Task: estimate the r²SCAN result for the (331) surface of MgPd2Ga in #225.
Answer: surface energy σ 1.24 J/m²

Task: estimate the r²SCAN result for Nb3Os in Fm-3m.
Answer: E_f -0.29 eV per atom

Q: What does PBE give for Cu2As in #129?
A: The total magnetic moment per atom is 0.00 Bohr magnetons per atom.

Q: What does VASP (PBEsol with hybrid band edges) give for ZnTe, doped with 10^19.6 cm⁻³ P, grown at 1000 °C with anion share 0.33 and 10^0 bar of hydrogen, annealed at 400 °C?
A: The log10 of the free hole concentration p in cm⁻³ is 19.58, the log₁₀(compensating charge density/cm⁻³) is 18.31, the decimal logarithm of the solubility in atoms per cubic centimetre is 19.29 and the supersaturation expressed as a chemical potential difference is 0.156 eV.

Q: What does r²SCAN give for Na4CO4 in #2?
A: The total magnetic moment per atom is 0.00 Bohr magnetons per atom.

Q: What does RPBE give for the (010) surface of RhZnGa in Fdd2?
A: The E_ads(C) from RPBE is 2.97 eV, the CH3 adsorption energy (RPBE) is 0.93 eV and the difference in adsorption energy (C minus CH3) calculated with the RPBE functional is 2.04 eV.

Task: estimate the PBE result for the (101) surface of BaAu in #62.
Answer: surface energy σ 0.44 J/m²

Task: estimate the HSE (25% exact exchange in Si, 33% in Ge) defect energies in mass action result for 700 °C-grown Ge with 10^19.95/cm³ Al doping (remark: an upper limit).
Answer: log₁₀(compensating charge density/cm⁻³) 12

Q: What does r²SCAN give for Ra2FeNbO6 in #166?
A: The mean atomic volume is 14.1 Å^3/atom.

Task: estimate the r²SCAN result for Ba3Ta6Si4O26 in #189.
Answer: E_f -3.23 eV per atom

Q: What does r²SCAN give for Li6Sr3Ta2O11 in #51?
A: The total magnetic moment per atom is 0.00 Bohr magnetons per atom.

Task: estimate the PBEsol result for NiSi2/Si (type A, 1/3 Al in plane 2, doping 3 × 10²⁰ cm⁻³).
Answer: interface separation work (W_sep) 2.56 J/m²

Task: estimate the r²SCAN result for the (11-21) surface of ZrNiGa in #189.
Answer: molecular CH4 adsorption energy (DFT, r2SCAN) -0.24 eV

Q: What does r²SCAN give for La6O8(O2) in #2?
A: The theoretical minimum direct band gap is 4.27 eV.

Task: estimate the PBEsol result for mixed CH3/I-terminated Si(111) (CH3:I = 2:1) (remark: counted from the hydrogen-terminated face).
Answer: surface stress change -0.550 N/m

Q: What does r²SCAN give for BaMo3B3 in #223?
A: The total magnetic moment per atom is 0.27 Bohr magnetons per atom.

Task: estimate the r²SCAN result for Ba2Sc3Rh9 in #71.
Answer: E_f -0.40 eV per atom

Task: estimate the optB86b-vdW result for ThTeSe4 in #36.
Answer: E_f -0.79 eV per atom

Task: estimate the r²SCAN result for Na7Dy3Cl16 in P-1.
Answer: mean atomic volume 26.9 Å^3/atom

Q: What does r²SCAN give for Ag2Cu2O3 in I41/amd?
A: The largest site-resolved magnetic moment is 0.58 μ_B, the magnetisation μ0M is 0.00 T and the lowest energy among non-FM spin configurations, referenced to FM is -43 meV per magnetic atom.

Q: What does PBE hop and exchange barriers with kinetic Monte Carlo give for Au on Pd(100) at +2% strain, at 330 K and 0.05 ML/s?
A: The proportion of atoms entering the seed by place exchange is 0.1 %.

Task: estimate the PBE result for the (331) surface of CaYPd2 in #225.
Answer: surface energy σ 0.90 J/m²

Task: estimate the DFT code (r2SCAN) result for 575 °C-grown Ge with 10^18.1/cm³ B doping (remark: an upper limit).
Answer: log₁₀(compensating charge density/cm⁻³) 12

Q: What does r²SCAN give for NpCu2As2 in #164?
A: The mean atomic volume is 18.9 Å^3/atom.

Q: What does VASP (HSE06 on PBE+U geometries) give for GaN:Sr?
A: The energy of the defect level above the VB edge is 1.078 eV, the barrier to non-radiative hole capture is 0.207 eV, the decimal logarithm of the coefficient of hole capture is -7.83 cm³/s and the Cn,rad is 0.0958 10⁻¹³ cm³/s.

Task: estimate the r²SCAN result for Rh8PtAu in #123.
Answer: total magnetic moment per atom 0.00 Bohr magnetons per atom

Task: estimate the VASP (PBEsol with hybrid band edges) result for ZnO doped to 10^17 cm⁻³ with silver and grown at 900 °C with the anion chemical potential a fraction 1 of the way from the anion-poor to the anion-rich limit.
Answer: acceptor level measured from the valence-band edge 1.80 eV

Q: What does PBE give for LaBe2Si2 in #139?
A: The total magnetic moment per atom is 0.00 Bohr magnetons per atom.

Q: What does r2SCAN+D4 give for ThNF in R-3m?
A: The total magnetic moment per atom is 0.00 Bohr magnetons per atom.

Task: estimate the r²SCAN result for YOsSi in #129.
Answer: E_f -0.73 eV per atom

Q: What does r2SCAN+rVV10 give for KTaN2 in I-42d?
A: The E_f is -1.13 eV per atom.

Task: estimate the r²SCAN result for HoRh3C in Pm-3m.
Answer: mass density 11.38 g/cc, signed distance to the hull of all other phases (positive above) 18 meV atom⁻¹ and density of states at the Fermi energy 0.09 per eV per atom